With r2SCAN, we obtain for a calcium-ferrite-type CaCr₂O₄(100) slab a r2SCAN-calculated hydrogen adsorption energy ΔE_H of -0.206 eV, an E_ads of CO (r2SCAN) of -0.84 eV and a ΔE(H*) − ΔE(CO*) computed with r2SCAN of 0.63 eV.
Calculations on TaMnAl [#63] with r2SCAN yield an atomic volume of 14.9 Å³/atom.
Calculations on DySCl [#14] with r²SCAN+rVV10 yield an E_form of -2.56 eV/atom.
Calculations on the (001) surface of BaSbBr [P21/m] with r²SCAN+rVV10 yield a surface energy σ of 0.29 J m-2.
Calculations on Nb5Pd2 [I4/mmm] with r²SCAN+rVV10 yield a shear elastic modulus of 45 GPa and a Young's modulus of 124 GPa.
Calculations on a Gd₃CuO₆(11̄0) slab [#2] with r2SCAN yield an E_vac − E_VBM of 5.89 eV.
Calculations on a Sr₂Rh₃Zn(112̄3) slab [#166] with r2SCAN yield an electron work function of 3.05 eV.
Calculations on MgFeIr [#129] with r2SCAN (remark: the magnetic order is undecided) yield a maximum atomic magnetic moment μ_max of 3.13 Bohr magnetons, a saturation magnetization of 0.89 T, a modulus of the electron spin polarization P(EF) of 4 % and an energetic preference for ferromagnetism over the lowest-lying alternative ordering of 4 meV per magnetic atom.
Calculations on BaPb(BO₃)₂ [#148] with r2SCAN yield an E_form of -2.32 eV/atom.
Calculations on the (010) surface of TbSeBr [Pmmn] with r²SCAN+rVV10 (remark: 4f levels left out) yield an ionization potential (semilocal DFT) of 6.24 eV and a CBM depth below vacuum (semi-local functional) of 3.56 eV.
Calculations on Mn₃CoSi₄ [#146] (non-spin-polarized) with r2SCAN yield a density of 6.37 g/cc, a cohesion energy of 4.42 eV/atom and a DOS at the Fermi level of 0.784 per eV per atom.
Calculations on Gd2AuGe [Amm2] with r2SCAN yield a maximum atomic magnetic moment μ_max of 7.14 Bohr magnetons, a saturation magnetization of 1.76 T, a modulus of the electron spin polarization P(EF) of 59 % and an energetic preference for ferromagnetism over the lowest-lying alternative ordering of 7 meV per magnetic atom.
Calculations on Ta₃Nb₂B₆ [#65] with r2SCAN yield an atomic volume of 10.7 Å³/atom.
Calculations on MgHg4S5 [I-4m2] with HSE06 yield a computed minimum direct band gap of 0.96 eV and a computed band gap including spin-orbit coupling of 0.93 eV.
With r²SCAN+rVV10, we obtain for tellurobismuthite (Bi₂Te₃) an E_form of -0.27 eV/atom. Experimentally, Bi2Te3 (R-3m) has a formation enthalpy of -77.4 kJ/mol (298 K).
With r2SCAN, we obtain for a neutral vacant O site (Va_O) in orthorhombic CaGeO₃ perovskite (O-rich growth conditions) a formation energy of 4.93 eV.
Calculations on a Pb₂HfZrO₆(201) slab [#8] with r2SCAN yield a surface energy σ of 1.20 J m-2.
Calculations on Ni₁₆MnSn₁₅O₄₈ [#146] with r²SCAN+U yield an atomic volume of 11.1 Å³/atom.
Calculations on UNbC₂ [#166] with r2SCAN yield an atomic volume of 13.0 Å³/atom.
Calculations on TlAsTe₂ [#160] with r²SCAN+rVV10 yield an E_form of -0.12 eV/atom.
With r²SCANh, we obtain for ZrZn₈Ge₃Si₄P₁₆ [#82] a computed bandgap energy of 1.92 eV.
With r2SCAN, we obtain for HfFe₃₁Pd₃₂ [#139] an atomic volume of 13.8 Å³/atom.
With RPA, on RPBE's structures, we obtain for a Na₂HgO₂(001) slab [#139] (sites: 1) (remark: relaxed again to a volume 11% larger than its try's) a hydrogen adsorption energy in the random phase approximation of 0.10 eV.
With r2SCAN, we obtain for a Sr₂₄Hf₅VO₃₆(110) slab [#2] a surface energy σ of 0.85 J m-2.
Calculations on a rhombohedral Al₄C₃(0001) slab [#166] with band alignment in G0W0 (on r²SCAN's bands) yield a G₀W₀ ionisation potential (IP) of 5.01 eV and an E_vac − E_CBM (G0W0, most stable face) of 2.59 eV.
Calculations on ZrAs4O12 [Pbcn] with r2SCAN yield a total magnetic moment per atom of 0.00 Bohr magnetons per atom.
Calculations on a Hg₄BeSe₅(100) slab [#82] with r2SCAN yield an E_vac − E_VBM of 5.48 eV.
Calculations on the (32-3) surface of ScIn3Al8Sb12 [P1] with r2SCAN yield a surface energy σ of 0.59 J m-2.
Calculations on TlLa₄Te₃ [#139] with r²SCAN+rVV10 yield a compression modulus of 57 GPa.
With r2SCAN, we obtain for NaGdGa₄ [#187] a total magnetic moment per atom of 0.00 Bohr magnetons per atom.
With r²SCAN+rVV10, we obtain for an Au₃Pb₂(010) slab [#43] (remark: perhaps lowered by a distortion) a surface energy σ of 0.79 J m-2.
With r2SCAN, we obtain for V18Mo18C17O [P3m1] (no spin) an E_form of -0.38 eV/atom.